crystal & case & functional & remark & result \\
\hline
amorphous InGaZnO4 & O atom (bonded to 3 In and 1 Ga; 3.98 Å from the defect) at interstitial H (charge -1; as H on metal; nearest metals Zn at 1.7 Å, In at 1.9 Å, Zn at 2.4 Å, In at 3.1 Å and Ga at 3.5 Å) & r²SCAN & not checked against measurements; a learned potential made the glass; usually not the lowest form at this charge; without the cell's charged background, about 0.2 eV higher per unit of positive charge; with the core hole its sign may differ & initial-state O 1s core-level shift (CLS) from the mean O binding energy in the defect-free film -0.32 eV; defect-induced initial-state shift in the O 1s binding energy of the same atom -0.15 eV \\
BCl3 adsorbed on amorphous SiO2 with 2.1 OSiMe3 and 2.1 OH per nm² & coverage 0.69 per nm², intact & r2SCAN+rVV10 & distant slab atoms move, so it may depend on the cell's size; one small patch, and a learned potential made the glass; the surface is metastable, as it has a lower form; at best metastable, as a reacted form is lower in r2SCAN+rVV10 & shortest B_ads–O_surf bond distance 1.58 Å; largest B-Cl bond length change upon adsorption 0.102 Å \\